Formula; System; Functional; Electron affinity [eV]; experiment
9R-zinc sulfide; (112̄0)-oriented surface, film thickness 3.8 Å; PBEsol; 3.1; ZnS (zincblende, F-43m): electron affinity = 3.9 eV